Relaxed structures from a DFT study of an In vacancy near the interface of Al2O3 on cation-terminated In0.5Ga0.5As(001)

They can include metastable forms and reference structures, such as a clean host or a free molecule. Learned potentials proposed many of the starting structures, and made any amorphous part.

A periodic cell (Al58As48Ga28H2In27O98, charge -2, net moment 1 μB), relaxed in r2SCAN:
261
Lattice="11.849 0 0 0 11.7451 0 0.4268 0.5867 31.418" pbc="T T T"
In 6.537 5.651 0.05
In 0.504 0.098 0.128
Ga 9.099 3.13 0.106
O 7.906 10.595 0.153
Ga 2.698 3.307 0.283
In 11.429 6.612 0.301
In 6.151 0.052 0.491
Ga 2.939 9.155 0.892
Ga 8.993 9.273 0.893
As 4.411 4.74 1.536
As 7.675 1.807 1.678
As 10.28 4.691 1.679
As 7.558 7.467 1.786
As 1.711 1.675 1.869
As 1.562 7.461 1.852
As 10.577 10.767 1.922
As 4.45 10.617 2.043
In 5.952 3.266 3.116
In 0.07 3.211 3.198
Ga 3.123 6.07 3.229
Ga 9.053 0.365 3.272
Ga 8.926 6.072 3.287
Ga 3.023 0.33 3.447
In 6.031 8.958 3.352
In 0.108 9.106 3.383
As 4.49 1.79 4.745
As 7.561 4.616 4.719
As 1.707 4.65 4.684
As 10.336 7.549 4.729
As 7.678 10.543 4.673
As 10.351 1.799 4.785
As 4.351 7.575 4.759
As 1.725 10.524 4.846
In 6.052 0.229 6.189
Ga 3.051 3.202 6.197
Ga 8.973 3.232 6.24
In 6.001 6.122 6.202
Ga 9.009 9.066 6.209
In 11.906 0.22 6.288
In 0.205 6.211 6.253
Ga 3.001 8.996 6.328
As 10.349 4.727 7.642
As 7.598 7.615 7.64
As 1.698 1.734 7.668
As 7.634 1.711 7.671
As 4.391 4.675 7.661
As 4.412 10.556 7.656
As 10.378 10.42 7.767
As 1.52 7.8 7.851
Ga 2.981 6.214 9.045
In 6.013 3.211 9.127
In 11.92 3.217 9.107
In 5.997 9.085 9.118
Ga 2.966 0.184 9.189
Ga 9.001 0.216 9.151
Ga 9.067 6.262 9.157
As 10.514 7.894 10.314
As 1.436 10.321 10.277
As 7.645 4.725 10.535
As 4.38 1.746 10.555
As 10.361 1.712 10.598
As 1.65 4.743 10.551
As 4.398 7.586 10.568
As 7.594 10.536 10.605
Ga 2.913 9.128 11.845
In 11.862 6.298 11.924
Ga 9.028 8.981 11.937
In 0.174 11.889 11.945
In 6.022 0.325 12.022
Ga 3.007 3.25 11.972
Ga 8.998 3.251 11.994
In 6.041 6.159 12.045
As 4.357 10.508 13.315
As 1.635 1.798 13.427
As 10.308 10.5 13.445
As 7.631 1.828 13.475
As 4.403 4.67 13.466
As 10.376 4.714 13.479
As 7.66 7.601 13.546
As 1.657 7.668 13.489
Ga 3.062 0.282 14.709
Ga 9.003 0.295 14.845
In 5.975 9.151 14.833
Ga 3.03 6.149 14.878
In 5.964 3.208 14.976
In 11.93 3.242 15.013
Ga 9.008 6.076 15.021
In 11.799 9.007 14.995
As 1.597 10.71 16.184
As 4.489 1.483 16.308
As 4.488 7.583 16.345
As 7.459 10.769 16.273
As 1.765 4.716 16.447
As 10.365 1.62 16.452
As 7.639 4.552 16.51
As 10.377 7.455 16.648
Ga 2.891 9.069 17.38
Ga 8.754 9.12 17.467
Ga 3.072 2.929 17.598
In 6.403 6.461 17.757
In 0.417 0.516 17.965
Ga 8.878 2.841 17.97
In 6.093 0.408 18.23
In 0.475 6.194 18.246
O 1.54 7.999 18.152
O 7.385 8.166 18.38
O 1.633 2.136 18.574
O 7.862 1.508 18.912
O 4.342 3.34 18.933
H 9.646 3.704 19.012
O 2.825 10.03 19.081
O 8.763 10.168 19.11
O 3.398 6.032 19.504
O 4.36 0.707 19.597
Al 1.377 8.988 19.578
O 0.744 4.642 19.747
Al 7.235 9.302 19.74
O 5.737 10.241 19.677
Al 4.607 4.848 19.767
O 6.096 5.841 19.778
O 11.532 9.355 19.844
O 11.674 11.782 19.915
Al 1.177 2.975 20.051
Al 10.213 10.648 20.1
Al 4.062 10.792 20.126
O 11.813 6.981 20.475
Al 4.4 2.258 20.553
Al 8.044 1.488 20.724
O 11.505 2.513 20.831
O 6.305 2.219 20.891
O 2.295 8.331 20.948
Al 3.129 6.823 20.984
O 9.609 0.504 21.1
O 2.623 2.943 21.079
Al 0.489 5.53 21.229
O 7.231 8.219 21.189
Al 6.23 6.723 21.341
Al 11.04 8.358 21.336
O 4.783 4.039 21.363
O 9.623 9.562 21.409
O 8.602 3.107 21.498
Al 11.468 0.836 21.586
O 3.222 10.634 21.797
Al 10.331 3.293 21.946
Al 6.743 3.703 21.897
O 7.382 11.942 21.91
O 2.155 5.671 21.984
O 4.584 6.941 21.979
O 4.336 1.224 22.168
O 10.993 4.922 22.224
O 1.278 0.934 22.379
Al 3.104 4.089 22.422
O 6.962 5.453 22.352
O 9.928 7.408 22.475
Al 8.525 8.567 22.487
O 0.372 9.058 22.529
Al 2.19 9.261 22.465
Al 6.019 1.105 22.591
Al 9.022 11.499 22.785
Al 2.908 12.127 22.807
O 10.907 11.453 23.006
O 11.041 2.36 23.279
O 6.558 2.709 23.349
Al 10.313 6.036 23.482
O 1.642 3.752 23.605
O 2.915 8.109 23.632
O 4.192 4.759 23.691
O 8.585 9.976 23.663
Al 1.056 2.07 23.782
Al 3.84 6.568 23.791
O 7.64 7.699 23.832
Al 11.839 10.237 23.814
O 8.883 1.162 23.943
Al 7.301 5.999 24.041
O 1.821 10.337 24.074
O 8.983 5.186 24.243
O 6.207 0.468 24.366
O 2.829 1.289 24.356
O 11.781 6.363 24.444
Al 7.375 1.78 24.579
Al 1.213 5.108 24.726
O 5.313 6.824 24.723
Al 10.34 1.693 24.913
Al 2.429 8.982 25.097
Al 8.208 8.951 25.091
O 12.122 1.445 25.234
Al 5.065 4.652 25.24
O 6.824 4.796 25.246
O 2.658 5.947 25.245
O 11.05 9.566 25.235
O 6.384 9.555 25.387
O 9.505 7.576 25.562
Al 8.561 4.151 25.722
Al 11.429 7.772 25.71
O 10.267 3.368 25.81
Al 3.726 1.462 25.881
Al 5.427 8.168 25.888
Al 6.117 11.24 25.851
O 7.866 2.523 26.04
O 4.654 3.03 25.964
O 1.271 8.318 26.218
O 3.755 8.753 26.218
O 9.778 0.507 26.287
O 1.066 4.301 26.31
O 4.608 11.806 26.533
O 8.617 9.713 26.688
Al 10.314 10.514 26.699
Al 0.778 1.043 26.838
O 4.552 5.366 26.897
Al 2.646 5.106 27.02
O 2.43 1.487 27.125
Al 11.457 3.661 27.11
O 11.165 6.565 27.062
Al 9.399 6.662 27.066
O 6.59 7.481 27.081
O 12.133 11.171 27.069
O 6.984 12.055 27.212
O 8.724 5.065 27.26
Al 8.486 1.303 27.386
Al 2.632 8.093 27.604
Al 4.879 3.665 27.741
O 11.582 2.054 27.875
O 1.942 6.452 27.982
Al 7.647 8.859 28.033
Al 5.615 6.345 28.135
O 3.129 3.809 28.208
O 10.846 9.451 28.208
O 4.188 7.56 28.42
O 6.06 9.719 28.428
Al 5.455 12.097 28.368
O 4.942 2.087 28.463
O 8.716 2.691 28.522
O 6.263 4.635 28.489
Al 12.133 6.206 28.465
O 8.88 7.483 28.47
Al 0.405 10.391 28.618
Al 8.004 4.249 28.737
O 11.787 4.489 28.7
O 2 9.516 28.697
Al 3.111 1.947 28.769
O 9.289 12.087 28.851
O 3.744 11.893 29.149
Al 10.679 1.345 29.268
Al 5.218 8.571 29.439
Al 10.006 8.487 29.47
O 8.459 9.535 29.502
O 6.218 7.129 29.749
O 11.455 7.192 29.689
O 11.822 11.728 29.743
Al 3.055 10.471 29.787
Al 8.122 11.189 29.816
O 6.551 12.026 29.846
O 1.735 2.111 29.912
Al 0.671 3.527 30.044
O 8.343 4.768 30.444
O 10.919 2.659 30.562
O 4.209 9.377 30.6
H 4.127 3.217 30.704
O 1.53 4.64 31.075
O 10.457 8.816 31.187
O 2.174 10.771 31.271

A periodic cell (Al58As48Ga28H2In27O98, charge -1), relaxed in r2SCAN:
261
Lattice="11.849 0 0 0 11.7451 0 0.4268 0.5867 31.418" pbc="T T T"
In 6.538 5.652 0.041
In 0.484 0.119 0.1
Ga 9.102 3.143 0.107
O 7.894 10.603 0.146
Ga 2.679 3.324 0.274
In 11.431 6.616 0.293
In 6.145 0.066 0.476
Ga 2.929 9.179 0.883
Ga 8.988 9.285 0.879
As 4.397 4.757 1.541
As 7.663 1.822 1.674
As 10.27 4.714 1.683
As 1.559 7.478 1.847
As 7.548 7.479 1.78
As 1.691 1.695 1.865
As 10.569 10.784 1.913
As 4.436 10.646 2.036
In 5.943 3.283 3.107
In 0.059 3.238 3.194
Ga 3.111 6.092 3.229
Ga 9.041 0.381 3.257
Ga 8.912 6.089 3.283
In 6.017 8.981 3.332
Ga 3.013 0.362 3.437
In 0.105 9.122 3.365
As 4.474 1.822 4.746
As 7.548 4.632 4.721
As 1.695 4.677 4.7
As 10.315 7.584 4.716
As 7.663 10.562 4.655
As 10.335 1.824 4.77
As 4.348 7.594 4.765
As 1.71 10.557 4.833
In 6.055 0.26 6.168
Ga 3.032 3.218 6.214
Ga 8.962 3.245 6.236
In 6 6.147 6.211
In 0.14 6.229 6.244
Ga 9.012 9.119 6.208
In 11.863 0.231 6.279
Ga 3.027 9.075 6.303
As 7.618 7.624 7.632
As 1.692 1.719 7.658
As 7.633 1.717 7.668
As 4.385 4.698 7.667
As 10.345 4.723 7.655
As 4.444 10.575 7.656
As 1.603 7.763 7.809
As 10.425 10.384 7.773
Ga 9.023 0.19 9.123
In 6.012 3.212 9.137
In 11.935 3.21 9.101
Ga 3.013 6.203 9.142
In 6.018 9.079 9.117
Ga 2.974 0.175 9.182
Ga 9.07 6.265 9.168
As 1.464 10.264 10.241
As 10.551 7.873 10.306
As 7.658 4.709 10.534
As 4.388 1.73 10.552
As 10.37 1.694 10.572
As 1.648 4.724 10.572
As 4.435 7.592 10.596
As 7.622 10.522 10.596
Ga 9.05 8.951 11.943
Ga 2.927 9.126 11.875
In 12.009 11.851 11.927
In 6.042 0.309 12.022
Ga 3.02 3.225 11.991
Ga 9.013 3.231 12.003
In 11.859 6.28 11.959
In 6.065 6.132 12.071
As 4.377 10.501 13.323
As 1.637 1.757 13.408
As 10.322 10.472 13.444
As 7.645 1.811 13.472
As 4.412 4.65 13.472
As 10.385 4.687 13.49
As 1.669 7.652 13.496
As 7.681 7.583 13.554
Ga 3.073 12.014 14.721
In 5.99 9.134 14.843
Ga 9.018 0.282 14.854
Ga 3.041 6.132 14.895
In 5.977 3.191 14.989
In 11.942 3.209 15.021
Ga 9.022 6.056 15.04
In 11.814 8.99 15.015
As 1.607 10.7 16.19
As 4.498 1.47 16.312
As 4.498 7.569 16.35
As 7.469 10.761 16.27
As 1.769 4.698 16.446
As 10.377 1.598 16.458
As 7.647 4.539 16.517
As 10.386 7.442 16.656
Ga 2.901 9.057 17.388
Ga 8.762 9.114 17.474
Ga 3.079 2.917 17.607
In 6.414 6.452 17.769
In 0.43 0.499 17.986
Ga 8.885 2.823 17.978
O 1.543 7.992 18.148
In 6.097 0.395 18.249
In 0.487 6.185 18.26
O 7.388 8.163 18.379
O 1.635 2.13 18.574
O 7.864 1.497 18.913
O 4.347 3.337 18.932
H 9.661 3.691 19.007
O 2.829 10.022 19.08
O 8.765 10.167 19.107
O 3.397 6.03 19.502
O 4.356 0.705 19.594
Al 1.375 8.981 19.578
O 0.749 4.637 19.747
Al 7.239 9.301 19.742
O 5.744 10.249 19.666
Al 4.605 4.845 19.77
O 6.095 5.838 19.779
O 11.529 9.35 19.834
O 11.677 11.778 19.927
Al 1.178 2.968 20.055
Al 10.214 10.648 20.106
Al 4.06 10.79 20.129
O 11.816 6.976 20.469
Al 4.402 2.254 20.559
Al 8.043 1.484 20.73
O 11.501 2.511 20.822
O 6.305 2.214 20.889
O 2.294 8.327 20.946
Al 3.13 6.821 20.985
O 9.607 0.501 21.103
O 2.626 2.939 21.079
Al 0.492 5.526 21.231
O 7.228 8.219 21.187
Al 6.23 6.721 21.345
Al 11.037 8.353 21.332
O 4.784 4.035 21.363
O 9.621 9.556 21.406
O 8.6 3.105 21.493
Al 11.462 0.844 21.603
O 3.222 10.63 21.794
Al 10.33 3.292 21.94
Al 6.742 3.699 21.897
O 7.378 11.937 21.912
O 2.157 5.668 21.983
O 4.584 6.94 21.978
O 4.336 1.216 22.166
O 10.995 4.919 22.222
O 6.963 5.449 22.35
O 1.279 0.931 22.38
Al 3.103 4.086 22.425
O 9.926 7.403 22.469
Al 8.525 8.565 22.487
O 0.369 9.058 22.523
Al 2.187 9.258 22.464
Al 6.018 1.1 22.598
Al 9.016 11.5 22.792
Al 2.907 12.12 22.809
O 10.9 11.451 23.014
O 11.041 2.343 23.262
O 6.556 2.707 23.349
Al 10.315 6.035 23.479
O 1.64 3.752 23.604
O 2.912 8.107 23.631
O 4.191 4.759 23.69
O 8.582 9.974 23.663
Al 1.064 2.067 23.784
Al 3.837 6.567 23.792
O 7.634 7.696 23.828
Al 11.836 10.233 23.813
O 8.873 1.168 23.945
Al 7.309 5.995 24.036
O 1.819 10.337 24.069
O 8.985 5.183 24.237
O 6.202 0.469 24.37
O 2.828 1.291 24.354
O 11.782 6.364 24.441
Al 7.367 1.784 24.589
Al 1.213 5.108 24.726
O 5.306 6.817 24.731
Al 10.34 1.688 24.904
Al 8.202 8.949 25.092
Al 2.428 8.984 25.096
O 12.12 1.449 25.232
Al 5.065 4.665 25.241
O 6.827 4.797 25.245
O 2.659 5.945 25.248
O 11.047 9.564 25.235
O 6.379 9.553 25.389
O 9.498 7.574 25.558
Al 8.562 4.15 25.715
Al 11.427 7.773 25.706
O 10.265 3.365 25.796
Al 3.722 1.469 25.88
Al 5.421 8.166 25.891
Al 6.108 11.237 25.852
O 4.652 3.037 25.965
O 7.859 2.525 26.054
O 1.269 8.319 26.215
O 3.752 8.759 26.219
O 9.775 0.506 26.28
O 1.061 4.305 26.31
O 4.601 11.811 26.536
O 8.613 9.71 26.691
Al 10.31 10.513 26.699
Al 0.77 1.049 26.84
O 4.554 5.37 26.906
Al 2.644 5.111 27.021
O 2.423 1.494 27.123
Al 11.448 3.668 27.101
O 11.162 6.571 27.059
Al 9.397 6.661 27.063
O 6.588 7.482 27.086
O 12.125 11.176 27.069
O 6.976 12.056 27.21
O 8.736 5.056 27.258
Al 8.484 1.293 27.376
Al 2.624 8.101 27.604
Al 4.88 3.669 27.739
O 11.576 2.066 27.874
O 1.939 6.457 27.984
Al 7.644 8.853 28.034
Al 5.615 6.343 28.137
O 3.127 3.814 28.211
O 10.839 9.457 28.215
O 4.183 7.566 28.421
O 6.062 9.72 28.437
Al 5.443 12.104 28.362
O 4.938 2.094 28.468
O 8.779 2.682 28.531
O 6.279 4.628 28.484
Al 12.129 6.212 28.46
O 8.878 7.477 28.47
Al 0.388 10.411 28.624
Al 8.022 4.236 28.731
O 11.777 4.497 28.695
O 1.984 9.526 28.698
Al 3.105 1.955 28.763
O 9.267 12.07 28.837
O 3.734 11.902 29.147
Al 10.62 1.387 29.248
Al 5.21 8.575 29.441
Al 10.002 8.485 29.469
O 8.45 9.521 29.514
O 11.45 7.193 29.689
O 11.789 11.76 29.735
O 6.206 7.127 29.754
Al 3.043 10.48 29.779
Al 8.103 11.178 29.806
O 6.54 12.031 29.842
O 1.738 2.129 29.92
Al 0.661 3.539 30.035
O 8.341 4.765 30.442
O 10.911 2.676 30.57
O 4.199 9.388 30.6
H 4.132 3.254 30.711
O 1.51 4.656 31.076
O 10.456 8.819 31.19
O 2.159 10.789 31.264

A periodic cell (Al58As48Ga28H2In27O98, charge -1), relaxed in r2SCAN:
261
Lattice="11.849 0 0 0 11.7451 0 0.4268 0.5867 31.418" pbc="T T T"
In 6.504 5.652 0.049
In 0.46 0.14 0.093
Ga 9.078 3.142 0.113
O 7.856 10.598 0.145
Ga 2.649 3.352 0.283
In 11.405 6.605 0.294
In 6.117 0.07 0.475
Ga 2.907 9.205 0.88
Ga 8.942 9.277 0.882
As 4.359 4.783 1.561
As 7.628 1.826 1.677
As 10.232 4.714 1.69
As 1.521 7.513 1.834
As 7.482 7.496 1.8
As 1.66 1.712 1.866
As 10.518 10.793 1.903
As 4.414 10.659 2.049
In 5.901 3.283 3.109
In 11.872 3.242 3.199
Ga 3.067 6.149 3.221
Ga 8.988 0.372 3.262
Ga 8.847 6.08 3.266
In 0.059 9.143 3.347
Ga 2.995 0.392 3.435
In 5.965 8.996 3.382
As 7.49 4.644 4.727
As 1.657 4.726 4.671
As 10.26 7.586 4.68
As 7.601 10.583 4.719
As 4.447 1.837 4.77
As 10.287 1.817 4.764
As 4.26 7.639 4.821
As 1.664 10.582 4.815
In 11.904 0.325 6.247
Ga 8.886 3.216 6.212
Ga 3.011 3.298 6.174
In 5.935 6.158 6.207
In 11.873 6.169 6.181
Ga 8.924 9.046 6.168
In 5.949 0.254 6.265
Ga 2.971 9.179 6.342
As 1.656 1.864 7.614
As 10.286 4.677 7.634
As 7.608 1.711 7.694
As 4.333 4.743 7.697
As 7.513 7.666 7.658
As 10.343 10.448 7.684
As 1.491 7.718 7.78
As 4.273 10.65 7.81
Ga 8.947 6.181 9.041
In 6.014 3.259 9.128
Ga 9.032 0.286 9.203
In 11.845 3.184 9.15
Ga 2.978 6.2 9.214
In 5.908 9.124 9.184
As 11.896 9.222 9.225
Ga 2.735 0.368 9.297
As 4.429 1.772 10.549
As 10.402 7.647 10.457
As 1.656 4.657 10.588
As 7.672 4.715 10.566
As 7.618 10.532 10.585
As 10.567 1.503 10.687
As 4.284 7.689 10.677
In 1.082 11.332 11.437
In 6.04 0.312 12.023
Ga 9.095 3.124 11.954
Ga 3.077 3.194 12.033
Ga 9.071 9.125 12.037
In 6.034 6.184 12.057
In 11.991 6.176 12.069
Ga 2.733 9.162 12.1
As 1.671 1.623 13.294
As 10.6 10.587 13.26
As 4.43 10.468 13.359
As 7.692 1.778 13.461
As 4.467 4.64 13.488
As 10.398 4.622 13.481
As 7.735 7.58 13.515
As 1.679 7.57 13.664
Ga 3.126 12.011 14.718
Ga 9.138 11.96 14.743
In 11.992 3.09 14.939
In 6.064 9.118 14.866
In 6.038 3.161 14.984
Ga 9.062 6.035 15.027
Ga 3.105 6.053 14.965
In 11.767 9.014 15.006
As 1.639 10.677 16.173
As 7.565 10.762 16.233
As 4.543 1.455 16.318
As 10.412 1.541 16.424
As 1.788 4.6 16.429
As 4.541 7.551 16.361
As 7.695 4.523 16.512
As 10.404 7.424 16.655
Ga 2.916 9.034 17.381
Ga 8.786 9.096 17.472
Ga 3.106 2.87 17.618
In 6.452 6.426 17.77
In 0.465 0.464 17.976
Ga 8.933 2.777 17.95
O 1.564 7.954 18.14
In 6.126 0.373 18.235
In 0.524 6.138 18.215
O 7.405 8.153 18.372
O 1.659 2.094 18.591
O 7.885 1.485 18.906
O 4.365 3.323 18.939
H 9.724 3.63 18.98
O 2.833 9.995 19.075
O 8.773 10.157 19.105
O 3.408 6.017 19.501
O 4.365 0.694 19.591
Al 1.376 8.941 19.569
O 5.753 10.241 19.647
O 0.763 4.624 19.738
Al 7.248 9.291 19.731
Al 4.618 4.834 19.77
O 6.109 5.826 19.78
O 11.535 9.339 19.822
O 11.681 11.768 19.919
Al 1.192 2.954 20.054
Al 10.222 10.638 20.098
Al 4.062 10.78 20.115
O 11.84 6.977 20.469
Al 4.414 2.242 20.556
Al 8.055 1.48 20.723
O 11.514 2.503 20.825
O 6.317 2.206 20.885
O 2.305 8.318 20.947
Al 3.141 6.813 20.98
O 9.616 0.496 21.1
O 2.637 2.935 21.082
Al 0.506 5.522 21.217
O 7.236 8.215 21.181
Al 6.24 6.717 21.342
Al 11.046 8.347 21.327
O 4.798 4.029 21.366
O 9.633 9.552 21.405
O 8.611 3.103 21.485
Al 11.471 0.83 21.588
O 3.226 10.629 21.788
Al 10.34 3.287 21.935
Al 6.748 3.695 21.889
O 7.389 11.934 21.911
O 2.168 5.662 21.98
O 4.594 6.939 21.977
O 4.347 1.213 22.167
O 11.007 4.915 22.209
O 6.976 5.446 22.345
O 1.281 0.928 22.378
Al 3.114 4.081 22.426
O 9.929 7.397 22.465
Al 8.531 8.563 22.482
O 0.373 9.058 22.52
Al 2.191 9.258 22.457
Al 6.029 1.099 22.593
Al 9.023 11.5 22.79
Al 2.912 12.121 22.803
O 10.905 11.454 23.014
O 11.044 2.355 23.271
O 6.567 2.707 23.344
Al 10.328 6.026 23.465
O 1.645 3.75 23.606
O 2.913 8.109 23.63
O 4.195 4.764 23.689
O 8.584 9.972 23.659
Al 1.061 2.066 23.78
Al 3.835 6.569 23.783
O 7.63 7.695 23.823
Al 11.839 10.233 23.81
O 8.878 1.167 23.948
Al 7.335 5.988 24.024
O 1.821 10.338 24.067
O 8.999 5.179 24.233
O 2.83 1.295 24.35
O 6.207 0.471 24.37
O 11.783 6.363 24.44
Al 7.371 1.785 24.588
Al 1.214 5.106 24.724
O 5.289 6.815 24.745
Al 10.343 1.692 24.903
Al 2.426 8.985 25.093
Al 8.196 8.951 25.087
O 12.121 1.45 25.233
Al 5.067 4.698 25.244
O 6.834 4.809 25.243
O 2.657 5.944 25.25
O 11.046 9.568 25.235
O 6.372 9.557 25.389
O 9.49 7.579 25.558
Al 8.564 4.152 25.716
Al 11.423 7.775 25.7
O 10.261 3.366 25.8
Al 3.718 1.488 25.876
Al 5.412 8.17 25.892
Al 6.102 11.243 25.851
O 4.647 3.059 25.965
O 7.854 2.53 26.057
O 1.265 8.322 26.213
O 3.746 8.769 26.224
O 9.772 0.512 26.286
O 1.056 4.313 26.313
O 4.598 11.829 26.536
O 8.606 9.715 26.688
Al 10.305 10.516 26.697
Al 0.765 1.056 26.842
O 4.55 5.386 26.917
Al 2.638 5.122 27.02
O 2.417 1.51 27.121
Al 11.443 3.675 27.101
O 11.156 6.582 27.059
Al 9.391 6.668 27.062
O 6.576 7.492 27.094
O 12.118 11.183 27.073
O 6.969 12.062 27.213
O 8.735 5.06 27.259
Al 8.477 1.297 27.375
Al 2.615 8.112 27.605
Al 4.873 3.684 27.738
O 11.572 2.075 27.878
O 1.932 6.467 27.986
Al 7.633 8.86 28.03
Al 5.605 6.355 28.145
O 3.12 3.829 28.213
O 10.827 9.468 28.224
O 4.171 7.581 28.43
O 6.055 9.73 28.444
Al 5.429 12.121 28.356
O 4.929 2.111 28.472
O 8.79 2.689 28.534
O 6.276 4.638 28.486
Al 12.122 6.223 28.46
O 8.867 7.481 28.47
Al 12.223 10.425 28.63
Al 8.019 4.243 28.731
O 11.763 4.51 28.695
O 1.971 9.538 28.702
Al 3.094 1.974 28.761
O 9.246 12.077 28.842
O 3.72 11.919 29.143
Al 10.591 1.409 29.243
Al 5.198 8.59 29.447
Al 9.986 8.491 29.471
O 8.437 9.527 29.512
O 11.443 7.206 29.69
O 11.767 11.777 29.737
O 6.19 7.137 29.764
Al 3.031 10.497 29.776
Al 8.077 11.182 29.801
O 6.518 12.045 29.842
O 1.729 2.15 29.925
Al 0.643 3.553 30.036
O 8.321 4.768 30.449
O 10.894 2.687 30.576
O 4.186 9.409 30.605
H 4.114 3.29 30.727
O 1.478 4.678 31.082
O 10.408 8.795 31.207
O 2.146 10.818 31.259
